{"formula": "cubic HfN", "sg": "Fm-3m", "case": "free-standing [110] nanowire (d = 0.6 nm), 8 atoms/cell, cell formula Hf4N4", "xc": "r2SCAN meta-GGA", "broken-bond fraction of the ideal bulk-truncated structure (bulk bonds ≤ 2.7 Å) [%]": 33, "undercoordinated atom fraction (as cut, before relaxation) [%]": 100}